Relaxed structures from a DFT study of these cases:
- a 2-atom Mg cluster on bare InP(110)
- a single Mg adatom on bare InP(110)
- a 3-atom Mg cluster on bare InP(110)
- a 4-atom Mg cluster on bare InP(110)
- a 5-atom Mg cluster on bare InP(110)
- a 6-atom Mg cluster on bare InP(110)

They can include metastable forms and reference structures, such as a clean host or a free molecule. Learned potentials proposed many of the starting structures, and made any amorphous part.

A slab (In30MgP30), relaxed in r2SCAN+rVV10 with the first 24 atoms held:
61
Lattice="12.4857 0 0 0 11.7716 0 0 0 27.3" pbc="T T F"
P 2.081 1.657 2.001
P 6.243 1.657 2.001
P 10.405 1.657 2.001
P 2.081 7.543 2.001
P 6.243 7.543 2.001
P 10.405 7.543 2.001
In 0 0.414 2.651
In 4.162 0.414 2.651
In 8.324 0.414 2.651
In 0 6.3 2.651
In 4.162 6.3 2.651
In 8.324 6.3 2.651
In 2.081 2.927 4.232
In 6.243 2.927 4.232
In 10.405 2.927 4.232
In 2.081 8.813 4.232
In 6.243 8.813 4.232
In 10.405 8.813 4.232
P 0 4.406 4.312
P 4.162 4.406 4.312
P 8.324 4.406 4.312
P 0 10.292 4.312
P 4.162 10.292 4.312
P 8.324 10.292 4.312
In 0.015 0.008 6.405
In 4.153 0.009 6.405
In 8.327 0.024 6.393
P 2.083 1.534 6.415
P 6.23 1.502 6.38
P 10.425 1.502 6.38
In 0.014 5.882 6.403
In 4.157 5.88 6.404
In 8.329 5.893 6.365
P 2.086 7.397 6.403
P 6.242 7.374 6.376
P 10.415 7.377 6.376
P 8.327 4.274 8.351
In 6.307 8.894 8.435
In 10.343 8.896 8.436
P 4.208 4.411 8.503
P 12.44 4.423 8.506
In 2.082 8.862 8.526
P 4.179 10.312 8.51
P 12.473 10.313 8.511
P 8.326 10.42 8.504
In 6.255 2.8 8.607
In 10.399 2.801 8.605
In 2.079 2.967 8.587
In 8.321 6.104 9.978
In 0.038 6.328 10.143
In 4.116 6.32 10.137
In 4.196 0.453 10.196
In 12.45 0.453 10.198
P 6.346 7.496 10.671
P 10.293 7.501 10.673
In 8.323 0.034 10.833
P 6.278 1.643 10.845
P 10.368 1.642 10.845
P 2.081 1.667 10.79
P 2.079 7.625 10.813
Mg 8.318 9.116 11.453

A slab (In30MgP30), relaxed in r2SCAN+rVV10 with the first 24 atoms held:
61
Lattice="12.4857 0 0 0 11.7716 0 0 0 27.3" pbc="T T F"
P 2.081 1.657 2.001
P 6.243 1.657 2.001
P 10.405 1.657 2.001
P 2.081 7.543 2.001
P 6.243 7.543 2.001
P 10.405 7.543 2.001
In 0 0.414 2.651
In 4.162 0.414 2.651
In 8.324 0.414 2.651
In 0 6.3 2.651
In 4.162 6.3 2.651
In 8.324 6.3 2.651
In 2.081 2.927 4.232
In 6.243 2.927 4.232
In 10.405 2.927 4.232
In 2.081 8.813 4.232
In 6.243 8.813 4.232
In 10.405 8.813 4.232
P 0 4.406 4.312
P 4.162 4.406 4.312
P 8.324 4.406 4.312
P 0 10.292 4.312
P 4.162 10.292 4.312
P 8.324 10.292 4.312
In 4.162 0.008 6.366
P 2.075 1.49 6.378
P 6.248 1.49 6.378
P 10.405 1.51 6.403
In 4.162 5.914 6.391
In 8.336 5.894 6.405
In 12.474 5.894 6.405
P 2.063 7.389 6.38
P 6.261 7.389 6.38
P 10.405 7.42 6.416
In 8.332 11.766 6.404
In 12.477 11.766 6.404
In 2.144 3.008 8.44
In 6.18 3.008 8.44
P 4.162 10.159 8.352
In 10.405 2.974 8.526
P 0.015 4.425 8.51
P 8.309 4.425 8.51
P 4.162 4.535 8.499
P 0.045 10.304 8.507
P 8.279 10.303 8.507
In 2.088 8.687 8.607
In 6.236 8.688 8.607
In 10.405 8.851 8.589
In 4.161 0.218 9.979
In 8.366 0.439 10.145
In 12.444 0.44 10.144
In 0.034 6.336 10.197
In 8.29 6.335 10.196
P 2.188 1.612 10.677
P 6.136 1.612 10.676
P 10.405 1.74 10.815
In 4.162 5.914 10.818
P 2.12 7.522 10.842
P 6.205 7.522 10.842
P 10.405 7.55 10.792
Mg 4.164 3.225 11.48

A slab (In30MgP30), relaxed in PBEsol with the first 24 atoms held:
61
Lattice="12.4857 0 0 0 11.7716 0 0 0 27.3" pbc="T T F"
P 2.081 1.657 2.001
P 6.243 1.657 2.001
P 10.405 1.657 2.001
P 2.081 7.543 2.001
P 6.243 7.543 2.001
P 10.405 7.543 2.001
In 0 0.414 2.651
In 4.162 0.414 2.651
In 8.324 0.414 2.651
In 0 6.3 2.651
In 4.162 6.3 2.651
In 8.324 6.3 2.651
In 2.081 2.927 4.232
In 6.243 2.927 4.232
In 10.405 2.927 4.232
In 2.081 8.813 4.232
In 6.243 8.813 4.232
In 10.405 8.813 4.232
P 0 4.406 4.312
P 4.162 4.406 4.312
P 8.324 4.406 4.312
P 0 10.292 4.312
P 4.162 10.292 4.312
P 8.324 10.292 4.312
In 4.162 0.014 6.359
In 8.333 0.001 6.396
In 12.477 0.001 6.396
P 2.075 1.491 6.37
P 6.249 1.491 6.37
P 10.405 1.512 6.395
In 4.162 5.922 6.378
In 8.336 5.901 6.395
In 12.474 5.901 6.395
P 2.063 7.392 6.375
P 6.261 7.392 6.375
P 10.405 7.423 6.41
P 4.162 10.158 8.34
In 2.144 3.009 8.426
In 6.18 3.009 8.426
In 10.405 2.978 8.51
P 0.015 4.425 8.492
P 8.308 4.425 8.492
P 4.162 4.536 8.478
P 0.045 10.303 8.491
P 8.279 10.303 8.491
In 2.086 8.692 8.594
In 6.238 8.693 8.594
In 10.405 8.857 8.574
In 4.161 0.239 9.943
In 8.368 0.455 10.107
In 12.442 0.455 10.107
In 0.03 6.347 10.158
In 8.294 6.346 10.157
P 2.187 1.62 10.657
P 6.137 1.62 10.657
P 10.405 1.751 10.795
In 4.162 5.94 10.757
P 2.114 7.526 10.828
P 6.211 7.526 10.829
P 10.405 7.558 10.774
Mg 4.163 3.247 11.431

A slab (In30MgP30), relaxed in rev-vdW-DF2 with the first 24 atoms held:
61
Lattice="12.4857 0 0 0 11.7716 0 0 0 27.3" pbc="T T F"
P 2.081 1.657 2.001
P 6.243 1.657 2.001
P 10.405 1.657 2.001
P 2.081 7.543 2.001
P 6.243 7.543 2.001
P 10.405 7.543 2.001
In 0 0.414 2.651
In 4.162 0.414 2.651
In 8.324 0.414 2.651
In 0 6.3 2.651
In 4.162 6.3 2.651
In 8.324 6.3 2.651
In 2.081 2.927 4.232
In 6.243 2.927 4.232
In 10.405 2.927 4.232
In 2.081 8.813 4.232
In 6.243 8.813 4.232
In 10.405 8.813 4.232
P 0 4.406 4.312
P 4.162 4.406 4.312
P 8.324 4.406 4.312
P 0 10.292 4.312
P 4.162 10.292 4.312
P 8.324 10.292 4.312
In 4.162 0.005 6.395
P 2.075 1.502 6.408
P 6.249 1.501 6.408
P 10.405 1.521 6.432
In 4.162 5.9 6.423
In 8.336 5.886 6.435
In 12.473 5.886 6.435
P 2.064 7.395 6.409
P 6.26 7.395 6.409
P 10.405 7.426 6.444
In 8.333 11.763 6.433
In 12.477 11.763 6.433
P 4.162 10.155 8.399
In 2.15 2.993 8.509
In 6.174 2.993 8.508
In 10.405 2.96 8.59
P 0.017 4.431 8.568
P 8.307 4.431 8.568
P 4.162 4.553 8.572
In 10.405 8.836 8.648
P 0.047 10.302 8.555
P 8.277 10.302 8.554
In 2.087 8.668 8.667
In 6.237 8.668 8.668
In 4.162 0.202 10.075
In 8.373 0.422 10.245
In 12.437 0.422 10.245
In 0.032 6.329 10.301
In 8.292 6.329 10.301
P 2.188 1.621 10.78
P 6.136 1.62 10.78
P 10.405 1.765 10.925
In 4.162 5.933 10.906
P 10.405 7.581 10.906
P 2.117 7.558 10.958
P 6.207 7.558 10.958
Mg 4.163 3.238 11.592

A slab (In30Mg2P30), relaxed in r2SCAN+rVV10 with the first 24 atoms held:
62
Lattice="12.4857 0 0 0 11.7716 0 0 0 27.3" pbc="T T F"
P 2.081 1.657 2.001
P 6.243 1.657 2.001
P 10.405 1.657 2.001
P 2.081 7.543 2.001
P 6.243 7.543 2.001
P 10.405 7.543 2.001
In 0 0.414 2.651
In 4.162 0.414 2.651
In 8.324 0.414 2.651
In 0 6.3 2.651
In 4.162 6.3 2.651
In 8.324 6.3 2.651
In 2.081 2.927 4.232
In 6.243 2.927 4.232
In 10.405 2.927 4.232
In 2.081 8.813 4.232
In 6.243 8.813 4.232
In 10.405 8.813 4.232
P 0 4.406 4.312
P 4.162 4.406 4.312
P 8.324 4.406 4.312
P 0 10.292 4.312
P 4.162 10.292 4.312
P 8.324 10.292 4.312
In 4.172 0 6.372
P 2.076 1.467 6.362
P 6.264 1.464 6.351
P 10.401 1.513 6.408
In 4.175 5.917 6.399
In 8.341 5.905 6.404
In 12.47 5.901 6.406
P 2.076 7.381 6.372
P 6.26 7.4 6.4
P 10.406 7.418 6.407
In 8.354 11.743 6.414
In 12.46 11.766 6.395
In 2.062 3.047 8.353
In 6.234 3.005 8.361
P 4.124 10.2 8.386
In 10.468 3.025 8.503
P 8.333 4.435 8.508
P 0.015 4.531 8.522
P 4.162 4.491 8.511
P 0.012 10.272 8.474
P 8.307 10.253 8.505
In 2.045 8.672 8.59
In 6.207 8.723 8.624
In 10.435 8.742 8.641
In 4.163 0.276 10.003
In 8.454 0.407 10.091
In 12.408 0.402 10.094
In 8.305 6.33 10.234
P 2.118 1.649 10.641
P 6.213 1.588 10.614
In 4.013 6.105 10.705
P 10.426 1.755 10.797
In 12.481 5.987 10.787
P 6.181 7.494 10.846
P 2.016 7.623 10.829
P 10.412 7.501 10.854
Mg 4.578 3.387 11.267
Mg 1.604 3.979 11.788

A slab (In30Mg2P30), relaxed in r2SCAN+rVV10 with the first 24 atoms held:
62
Lattice="12.4857 0 0 0 11.7716 0 0 0 27.3" pbc="T T F"
P 2.081 1.657 2.001
P 6.243 1.657 2.001
P 10.405 1.657 2.001
P 2.081 7.543 2.001
P 6.243 7.543 2.001
P 10.405 7.543 2.001
In 0 0.414 2.651
In 4.162 0.414 2.651
In 8.324 0.414 2.651
In 0 6.3 2.651
In 4.162 6.3 2.651
In 8.324 6.3 2.651
In 2.081 2.927 4.232
In 6.243 2.927 4.232
In 10.405 2.927 4.232
In 2.081 8.813 4.232
In 6.243 8.813 4.232
In 10.405 8.813 4.232
P 0 4.406 4.312
P 4.162 4.406 4.312
P 8.324 4.406 4.312
P 0 10.292 4.312
P 4.162 10.292 4.312
P 8.324 10.292 4.312
P 6.239 7.226 6.238
P 2.108 7.347 6.338
In 4.143 0.035 6.39
In 8.329 0.043 6.377
In 12.476 0.032 6.394
P 2.066 1.535 6.403
P 6.247 1.506 6.38
P 10.398 1.566 6.426
In 8.371 5.819 6.441
In 0.009 5.897 6.396
P 10.402 7.393 6.406
In 4.127 5.757 6.478
In 6.06 8.654 8.23
In 10.434 3.096 8.535
P 0.082 4.471 8.511
In 2.137 8.753 8.457
In 10.389 8.872 8.521
P 0.035 10.288 8.461
P 8.263 10.309 8.46
P 4.155 10.357 8.465
In 6.153 2.784 8.609
In 2.206 2.926 8.583
P 4.234 4.44 8.633
P 8.227 4.448 8.611
In 8.566 0.582 10.038
In 0.075 0.437 10.089
In 12.397 6.376 10.169
In 8.281 6.472 10.174
Mg 6.354 10.467 10.414
P 2.192 7.291 10.556
P 6.193 7.876 10.675
P 6.263 1.314 10.775
P 2.077 1.707 10.833
P 10.556 1.791 10.758
P 10.371 7.684 10.818
In 3.86 11.709 10.881
In 4.199 5.424 11.186
Mg 3.857 8.878 11.414

A slab (In30Mg2P30), relaxed in r2SCAN+rVV10 with the first 24 atoms held:
62
Lattice="12.4857 0 0 0 11.7716 0 0 0 27.3" pbc="T T F"
P 2.081 1.657 2.001
P 6.243 1.657 2.001
P 10.405 1.657 2.001
P 2.081 7.543 2.001
P 6.243 7.543 2.001
P 10.405 7.543 2.001
In 0 0.414 2.651
In 4.162 0.414 2.651
In 8.324 0.414 2.651
In 0 6.3 2.651
In 4.162 6.3 2.651
In 8.324 6.3 2.651
In 2.081 2.927 4.232
In 6.243 2.927 4.232
In 10.405 2.927 4.232
In 2.081 8.813 4.232
In 6.243 8.813 4.232
In 10.405 8.813 4.232
P 0 4.406 4.312
P 4.162 4.406 4.312
P 8.324 4.406 4.312
P 0 10.292 4.312
P 4.162 10.292 4.312
P 8.324 10.292 4.312
P 10.42 7.349 6.349
In 0.018 0.016 6.407
In 4.146 0.013 6.408
In 8.338 0.029 6.403
P 2.082 1.536 6.41
P 6.237 1.495 6.373
P 10.423 1.516 6.401
In 0.024 5.853 6.416
In 4.128 5.88 6.397
In 8.325 5.884 6.375
P 2.07 7.403 6.409
P 6.232 7.357 6.366
P 8.282 4.307 8.386
In 6.229 8.934 8.362
In 10.402 8.881 8.366
P 4.17 4.398 8.483
P 12.463 4.368 8.513
In 2.144 8.909 8.51
P 0.008 10.323 8.516
P 4.176 10.42 8.528
P 8.331 10.38 8.524
In 6.198 2.786 8.592
In 10.365 2.828 8.631
In 2.106 2.857 8.647
In 8.338 6.148 10.009
In 0.131 6.296 10.096
In 4.096 6.3 10.105
In 12.451 0.441 10.245
P 10.378 7.479 10.627
In 8.159 0.223 10.75
P 6.299 7.549 10.656
In 4.147 0.111 10.779
P 6.16 1.75 10.837
P 2.106 7.646 10.806
P 2.074 1.618 10.86
P 10.332 1.614 10.861
Mg 8.658 9.25 11.161
Mg 5.764 9.904 11.836

A slab (In30Mg2P30), relaxed in r2SCAN+rVV10 with the first 24 atoms held:
62
Lattice="12.4857 0 0 0 11.7716 0 0 0 27.3" pbc="T T F"
P 2.081 1.657 2.001
P 6.243 1.657 2.001
P 10.405 1.657 2.001
P 2.081 7.543 2.001
P 6.243 7.543 2.001
P 10.405 7.543 2.001
In 0 0.414 2.651
In 4.162 0.414 2.651
In 8.324 0.414 2.651
In 0 6.3 2.651
In 4.162 6.3 2.651
In 8.324 6.3 2.651
In 2.081 2.927 4.232
In 6.243 2.927 4.232
In 10.405 2.927 4.232
In 2.081 8.813 4.232
In 6.243 8.813 4.232
In 10.405 8.813 4.232
P 0 4.406 4.312
P 4.162 4.406 4.312
P 8.324 4.406 4.312
P 0 10.292 4.312
P 4.162 10.292 4.312
P 8.324 10.292 4.312
In 8.324 0.007 6.368
P 2.081 1.508 6.402
P 6.238 1.49 6.377
P 10.409 1.491 6.379
In 0.012 5.896 6.403
In 4.154 5.896 6.403
In 8.327 5.914 6.391
P 2.083 7.419 6.414
P 6.23 7.391 6.382
P 10.423 7.391 6.381
In 0.006 11.766 6.403
In 4.154 11.766 6.404
In 6.308 3.008 8.44
In 10.344 3.006 8.445
P 8.325 10.171 8.366
In 2.082 2.976 8.523
P 4.178 4.424 8.505
P 12.473 4.426 8.506
P 8.327 4.529 8.491
P 4.207 10.298 8.503
P 12.439 10.298 8.501
In 6.255 8.69 8.61
In 10.392 8.688 8.611
In 2.08 8.851 8.584
In 8.327 0.24 9.99
In 0.033 0.442 10.126
In 4.119 0.436 10.135
In 4.195 6.335 10.191
In 12.45 6.335 10.192
P 6.337 1.616 10.671
P 10.308 1.624 10.689
P 2.077 1.732 10.806
In 8.32 5.882 10.794
P 2.08 7.549 10.789
P 6.285 7.51 10.839
P 10.357 7.506 10.841
Mg 8.273 3.212 11.653
Mg 8.878 1.595 14.206

A slab (In30Mg2P30), relaxed in r2SCAN+rVV10 with the first 24 atoms held:
62
Lattice="12.4857 0 0 0 11.7716 0 0 0 27.3" pbc="T T F"
P 2.081 1.657 2.001
P 6.243 1.657 2.001
P 10.405 1.657 2.001
P 2.081 7.543 2.001
P 6.243 7.543 2.001
P 10.405 7.543 2.001
In 0 0.414 2.651
In 4.162 0.414 2.651
In 8.324 0.414 2.651
In 0 6.3 2.651
In 4.162 6.3 2.651
In 8.324 6.3 2.651
In 2.081 2.927 4.232
In 6.243 2.927 4.232
In 10.405 2.927 4.232
In 2.081 8.813 4.232
In 6.243 8.813 4.232
In 10.405 8.813 4.232
P 0 4.406 4.312
P 4.162 4.406 4.312
P 8.324 4.406 4.312
P 0 10.292 4.312
P 4.162 10.292 4.312
P 8.324 10.292 4.312
In 0.004 0.006 6.371
P 2.088 1.494 6.381
P 6.243 1.51 6.402
P 10.402 1.488 6.375
In 0.009 5.912 6.394
In 4.176 5.895 6.402
In 8.32 5.895 6.403
P 2.102 7.393 6.382
P 6.248 7.417 6.411
P 10.398 7.391 6.383
In 4.168 11.766 6.402
In 8.316 11.767 6.402
In 10.467 3.003 8.438
P 0.003 10.184 8.379
In 2.029 3.001 8.457
In 6.243 2.974 8.525
P 4.152 4.429 8.507
P 8.34 4.425 8.507
P 0.006 4.52 8.491
P 4.115 10.295 8.498
P 8.363 10.294 8.498
In 2.066 8.69 8.611
In 10.417 8.698 8.606
In 6.239 8.845 8.581
In 0.009 0.251 10.011
In 4.184 0.442 10.116
In 8.264 0.428 10.134
In 4.122 6.334 10.194
In 8.35 6.339 10.187
P 1.992 1.633 10.718
P 10.482 1.608 10.666
P 6.228 1.727 10.806
In 12.469 5.889 10.776
P 2.025 7.5 10.841
P 10.439 7.519 10.834
P 6.236 7.551 10.79
Mg 12.275 3.264 11.731
Mg 1.038 1.497 13.84

A slab (In30Mg2P30), relaxed in PBEsol with the first 24 atoms held:
62
Lattice="12.4857 0 0 0 11.7716 0 0 0 27.3" pbc="T T F"
P 2.081 1.657 2.001
P 6.243 1.657 2.001
P 10.405 1.657 2.001
P 2.081 7.543 2.001
P 6.243 7.543 2.001
P 10.405 7.543 2.001
In 0 0.414 2.651
In 4.162 0.414 2.651
In 8.324 0.414 2.651
In 0 6.3 2.651
In 4.162 6.3 2.651
In 8.324 6.3 2.651
In 2.081 2.927 4.232
In 6.243 2.927 4.232
In 10.405 2.927 4.232
In 2.081 8.813 4.232
In 6.243 8.813 4.232
In 10.405 8.813 4.232
P 0 4.406 4.312
P 4.162 4.406 4.312
P 8.324 4.406 4.312
P 0 10.292 4.312
P 4.162 10.292 4.312
P 8.324 10.292 4.312
P 6.238 7.224 6.23
P 2.108 7.347 6.333
In 4.142 0.04 6.382
In 8.329 0.05 6.37
In 12.474 0.04 6.387
P 2.066 1.537 6.399
P 6.246 1.506 6.374
P 10.398 1.57 6.421
In 8.372 5.826 6.435
In 0.008 5.903 6.389
P 10.403 7.396 6.401
In 4.125 5.761 6.472
In 6.059 8.654 8.22
In 2.137 8.756 8.446
P 0.037 10.289 8.447
P 8.26 10.307 8.447
In 10.432 3.102 8.524
P 0.084 4.473 8.5
In 10.389 8.878 8.509
P 4.156 10.359 8.456
In 6.154 2.784 8.598
In 2.205 2.929 8.572
P 4.234 4.44 8.624
P 8.223 4.447 8.598
In 8.566 0.593 10.006
In 0.072 0.448 10.058
In 12.392 6.392 10.136
In 8.286 6.486 10.14
Mg 6.353 10.477 10.389
P 2.194 7.288 10.536
P 10.556 1.797 10.744
P 6.192 7.88 10.664
P 6.262 1.322 10.765
P 2.071 1.717 10.824
P 10.371 7.698 10.805
In 3.86 11.729 10.843
In 4.221 5.469 11.142
Mg 3.852 8.896 11.378

A slab (In30Mg2P30), relaxed in rev-vdW-DF2 with the first 24 atoms held:
62
Lattice="12.4857 0 0 0 11.7716 0 0 0 27.3" pbc="T T F"
P 2.081 1.657 2.001
P 6.243 1.657 2.001
P 10.405 1.657 2.001
P 2.081 7.543 2.001
P 6.243 7.543 2.001
P 10.405 7.543 2.001
In 0 0.414 2.651
In 4.162 0.414 2.651
In 8.324 0.414 2.651
In 0 6.3 2.651
In 4.162 6.3 2.651
In 8.324 6.3 2.651
In 2.081 2.927 4.232
In 6.243 2.927 4.232
In 10.405 2.927 4.232
In 2.081 8.813 4.232
In 6.243 8.813 4.232
In 10.405 8.813 4.232
P 0 4.406 4.312
P 4.162 4.406 4.312
P 8.324 4.406 4.312
P 0 10.292 4.312
P 4.162 10.292 4.312
P 8.324 10.292 4.312
P 6.234 7.23 6.267
In 4.141 0.018 6.431
In 8.328 0.032 6.415
In 12.475 0.026 6.432
P 2.067 1.543 6.435
P 6.244 1.508 6.409
In 0.007 5.899 6.427
P 2.114 7.355 6.37
P 10.4 7.406 6.441
P 10.397 1.571 6.455
In 4.126 5.736 6.516
In 8.371 5.814 6.478
In 6.038 8.633 8.302
In 2.152 8.734 8.529
P 0.045 10.288 8.528
P 8.247 10.31 8.526
In 2.213 2.922 8.643
In 10.431 3.091 8.593
P 0.085 4.48 8.566
In 10.384 8.868 8.591
P 4.153 10.381 8.563
In 6.142 2.752 8.675
P 8.213 4.443 8.668
P 4.244 4.456 8.718
In 0.076 0.436 10.194
In 8.582 0.574 10.151
In 12.384 6.366 10.278
In 8.28 6.463 10.281
Mg 6.341 10.476 10.495
P 2.229 7.235 10.629
P 6.161 7.883 10.781
P 6.259 1.331 10.903
P 10.564 1.829 10.873
P 10.367 7.717 10.939
P 2.066 1.766 10.951
In 3.835 11.733 11.022
In 4.238 5.377 11.329
Mg 3.817 8.896 11.531

A slab (In30Mg2P30), relaxed in PBEsol with the first 24 atoms held:
62
Lattice="12.4857 0 0 0 11.7716 0 0 0 27.3" pbc="T T F"
P 2.081 1.657 2.001
P 6.243 1.657 2.001
P 10.405 1.657 2.001
P 2.081 7.543 2.001
P 6.243 7.543 2.001
P 10.405 7.543 2.001
In 0 0.414 2.651
In 4.162 0.414 2.651
In 8.324 0.414 2.651
In 0 6.3 2.651
In 4.162 6.3 2.651
In 8.324 6.3 2.651
In 2.081 2.927 4.232
In 6.243 2.927 4.232
In 10.405 2.927 4.232
In 2.081 8.813 4.232
In 6.243 8.813 4.232
In 10.405 8.813 4.232
P 0 4.406 4.312
P 4.162 4.406 4.312
P 8.324 4.406 4.312
P 0 10.292 4.312
P 4.162 10.292 4.312
P 8.324 10.292 4.312
In 0.006 0.002 6.393
In 4.153 0.003 6.393
In 8.323 0.012 6.362
P 2.08 1.511 6.394
P 6.237 1.491 6.37
P 10.409 1.492 6.372
In 0.012 5.903 6.393
In 4.152 5.903 6.393
In 8.326 5.923 6.375
P 2.082 7.421 6.407
P 6.229 7.394 6.378
P 10.422 7.395 6.378
In 6.304 3.005 8.429
In 10.347 3.003 8.435
P 8.324 10.173 8.359
In 2.081 2.978 8.507
P 4.177 4.425 8.487
P 12.471 4.426 8.487
P 8.326 4.526 8.468
P 4.205 10.301 8.487
P 12.441 10.299 8.485
In 6.25 8.701 8.595
In 10.396 8.698 8.596
In 2.08 8.857 8.568
In 8.326 0.268 9.956
In 0.035 0.459 10.089
In 4.114 0.455 10.097
In 4.188 6.345 10.149
In 12.457 6.345 10.15
P 6.333 1.626 10.659
P 10.311 1.634 10.678
In 8.321 5.929 10.709
P 2.076 1.746 10.787
P 6.276 7.515 10.826
P 10.368 7.512 10.828
P 2.08 7.558 10.77
Mg 8.271 3.263 11.574
Mg 8.888 1.638 14.078

A slab (In30Mg2P30), relaxed in rev-vdW-DF2 with the first 24 atoms held:
62
Lattice="12.4857 0 0 0 11.7716 0 0 0 27.3" pbc="T T F"
P 2.081 1.657 2.001
P 6.243 1.657 2.001
P 10.405 1.657 2.001
P 2.081 7.543 2.001
P 6.243 7.543 2.001
P 10.405 7.543 2.001
In 0 0.414 2.651
In 4.162 0.414 2.651
In 8.324 0.414 2.651
In 0 6.3 2.651
In 4.162 6.3 2.651
In 8.324 6.3 2.651
In 2.081 2.927 4.232
In 6.243 2.927 4.232
In 10.405 2.927 4.232
In 2.081 8.813 4.232
In 6.243 8.813 4.232
In 10.405 8.813 4.232
P 0 4.406 4.312
P 4.162 4.406 4.312
P 8.324 4.406 4.312
P 0 10.292 4.312
P 4.162 10.292 4.312
P 8.324 10.292 4.312
In 8.323 0.004 6.396
P 2.08 1.519 6.432
P 6.237 1.501 6.407
P 10.409 1.502 6.407
In 0.012 5.888 6.434
In 4.152 5.887 6.434
In 8.326 5.902 6.421
P 2.082 7.426 6.442
P 6.229 7.397 6.411
P 10.422 7.397 6.411
In 0.006 11.763 6.432
In 4.154 11.764 6.432
P 8.324 10.166 8.412
In 6.311 2.993 8.508
In 10.339 2.991 8.511
In 2.081 2.961 8.589
P 4.178 4.431 8.565
P 12.47 4.432 8.565
P 8.325 4.546 8.562
In 2.08 8.835 8.645
P 4.208 10.299 8.552
P 12.438 10.296 8.55
In 6.251 8.672 8.671
In 10.394 8.669 8.672
In 8.326 0.225 10.078
In 0.037 0.424 10.228
In 4.113 0.42 10.238
In 4.192 6.329 10.296
In 12.453 6.328 10.297
P 6.339 1.626 10.778
P 10.305 1.634 10.791
P 2.076 1.754 10.92
In 8.32 5.899 10.881
P 2.079 7.581 10.905
P 6.285 7.544 10.954
P 10.358 7.54 10.957
Mg 8.276 3.23 11.759
Mg 8.853 1.584 14.315

A slab (In30Mg3P30), relaxed in r2SCAN+rVV10 with the first 24 atoms held:
63
Lattice="12.4857 0 0 0 11.7716 0 0 0 27.3" pbc="T T F"
P 2.081 1.657 2.001
P 6.243 1.657 2.001
P 10.405 1.657 2.001
P 2.081 7.543 2.001
P 6.243 7.543 2.001
P 10.405 7.543 2.001
In 0 0.414 2.651
In 4.162 0.414 2.651
In 8.324 0.414 2.651
In 0 6.3 2.651
In 4.162 6.3 2.651
In 8.324 6.3 2.651
In 2.081 2.927 4.232
In 6.243 2.927 4.232
In 10.405 2.927 4.232
In 2.081 8.813 4.232
In 6.243 8.813 4.232
In 10.405 8.813 4.232
P 0 4.406 4.312
P 4.162 4.406 4.312
P 8.324 4.406 4.312
P 0 10.292 4.312
P 4.162 10.292 4.312
P 8.324 10.292 4.312
P 10.411 1.459 6.335
P 2.073 1.474 6.367
P 6.251 1.471 6.363
In 4.198 5.937 6.384
In 8.336 5.895 6.403
In 12.454 5.911 6.389
P 2.077 7.36 6.368
P 6.278 7.429 6.408
P 10.391 7.428 6.419
In 8.335 11.746 6.415
In 4.157 11.767 6.383
In 12.482 11.713 6.465
In 2.112 2.968 8.426
In 6.234 2.989 8.403
P 4.097 10.183 8.401
In 10.429 2.856 8.451
P 8.356 4.397 8.491
P 12.471 4.411 8.464
P 4.184 4.492 8.473
In 1.93 8.753 8.507
In 6.262 8.813 8.595
In 10.484 8.857 8.593
P 0.014 10.391 8.609
P 8.332 10.365 8.571
In 4.083 0.267 10.015
In 8.361 0.539 10.204
In 8.338 6.315 10.153
In 4.248 6.137 10.532
In 12.39 6.071 10.48
P 10.574 1.547 10.653
P 6.106 1.642 10.671
P 2.06 7.514 10.726
P 2.203 1.782 10.751
P 6.288 7.58 10.82
P 10.394 7.563 10.808
Mg 12.459 3.142 11.157
In 12.479 11.251 11.223
Mg 4.198 3.31 11.252
Mg 2.055 5.322 12.162

A slab (In30Mg3P30), relaxed in r2SCAN+rVV10 with the first 24 atoms held:
63
Lattice="12.4857 0 0 0 11.7716 0 0 0 27.3" pbc="T T F"
P 2.081 1.657 2.001
P 6.243 1.657 2.001
P 10.405 1.657 2.001
P 2.081 7.543 2.001
P 6.243 7.543 2.001
P 10.405 7.543 2.001
In 0 0.414 2.651
In 4.162 0.414 2.651
In 8.324 0.414 2.651
In 0 6.3 2.651
In 4.162 6.3 2.651
In 8.324 6.3 2.651
In 2.081 2.927 4.232
In 6.243 2.927 4.232
In 10.405 2.927 4.232
In 2.081 8.813 4.232
In 6.243 8.813 4.232
In 10.405 8.813 4.232
P 0 4.406 4.312
P 4.162 4.406 4.312
P 8.324 4.406 4.312
P 0 10.292 4.312
P 4.162 10.292 4.312
P 8.324 10.292 4.312
In 0.033 0.006 6.379
In 8.302 0.004 6.379
P 2.111 1.484 6.377
P 6.223 1.481 6.374
P 10.41 1.466 6.353
In 0.036 5.928 6.386
In 4.165 5.884 6.405
In 8.295 5.929 6.385
P 2.109 7.417 6.408
P 6.221 7.417 6.409
P 10.409 7.375 6.371
In 4.166 11.697 6.478
In 10.403 3.023 8.356
P 0.02 10.225 8.419
P 8.306 10.215 8.413
In 2.096 2.89 8.512
In 6.229 2.892 8.504
P 4.162 4.398 8.507
P 0.033 4.453 8.459
P 8.289 4.454 8.458
In 10.409 8.759 8.514
In 2.213 8.845 8.575
In 6.114 8.842 8.578
P 4.165 10.48 8.684
In 0.085 0.315 10.037
In 8.239 0.309 10.026
In 4.163 6.301 10.183
In 0.072 6.147 10.45
In 8.247 6.142 10.461
P 10.403 1.611 10.599
P 10.404 7.57 10.739
P 1.939 1.748 10.814
P 6.382 1.739 10.798
P 2.106 7.57 10.802
P 6.216 7.575 10.809
Mg 8.348 3.278 11.234
Mg 12.457 3.284 11.236
In 4.164 11.572 11.345
Mg 10.405 5.397 12.183
